According to DFT (r2SCAN), InZnF6 (space group R-3, No. 148) (uniaxial strain ∥ [0001]: -1.2%) has a volume of 13.2 Å³/atom.

According to SevenNet-l3i5 (machine-learned potential), MnTl2SiS4 (space group I-42m, No. 121) has a highest zone-centre vibration of the computed cell of 491.1 cm⁻¹.

According to r2SCAN+rVV10, WMoS4 (space group Amm2) has a lattice constant a of 3.182 Å, a lattice constant b of 12.62 Å, a lattice constant c of 5.492 Å, a density of 6.143 g/cm³ and a mean distance to the nearest neighbour of 2.403 Å.

At the DFT-PBEsol level, Mo4Ti3Nb2 (space group P-3m1, No. 164) shows an energy of formation of -0.11 eV/atom.

According to hybrid DFT (HSE06), Zr2STe3 (space group Pm) has a theoretical band gap of 0.00 eV.

According to DFT (r2SCAN), hcp Ni (space group P63/mmc) has a density of states within about 0.2 eV of the Fermi level of 1.526 states/eV per atom, a spin polarisation near the Fermi level of -80.99 %, a shear modulus (Hill average) of 89.52 GPa, a Young's modulus (Hill average) of 235.1 GPa, an elastic constant C11 of 381.5 GPa and an elastic constant C12 of 152.8 GPa. Experiment gives Ni (Fm-3m) a shear modulus of 78 GPa (approximate). Experiment gives Ni (fcc, Fm-3m) a Young's modulus of 200 GPa (298 K).

At the PET-MAD-S 1.6 (machine-learned potential) level, Nb11Mo (space group Immm) shows a lowest optical phonon at the zone centre (negative if imaginary) of 94.27 cm⁻¹.

According to r2SCAN+rVV10, Si2CN4 (space group Aea2) has a volume of 13.1 Å³/atom.

According to PBE+U, Co2Rb2O3F2 (space group Cm, No. 8) has a volume of 19.0 Å³/atom.

At the PET-OMat-S (machine-learned potential) level, GaIn2Zr3 (space group P4/mmm, No. 123) (uniaxial strain ∥ [100]: -2.25%) shows a volume of 20.9 Å³/atom.

At the DFT-PBEsol level, Al5IrCoTa (space group Pmm2, No. 25) shows a bulk modulus of 161 GPa.

At the PBEsol+DMFT level, BiPd2Cu6Sb (space group P-6m2, No. 187) shows a largest lasting moment of a d shell in the paramagnet of 0.007 μB, a largest instantaneous moment of a d shell of 0.594 μB and a mass enhancement of the quasiparticles of 1.008.

According to PET-OMat-S (machine-learned potential), AlGa3NP3 (space group Pmm2, No. 25) has a bulk modulus of 90 GPa.

According to r2SCAN+D3(BJ), titanium(IV) selenide (TiSe2) (space group P6_3mc, No. 186) (ε_biax = +1.6% in the (0001) plane, all other strains zero) has a density of states within about 0.2 eV of the Fermi level of 0.234 states/eV per atom, an energy relative to the unstrained cell of 4.688 meV/atom and a mean in-plane stress, positive in tension of 2.223 GPa.

According to hybrid DFT (HSE06), Cs2N3Br (space group P4/mbm) (remark: doubtful) has a mean electron mass of 0.68 m_e.

According to rev-vdW-DF2, C2HgN2Se2 (space group C2/m, No. 12) (under 0.5 GPa) has a volume of 21.0 Å³/atom.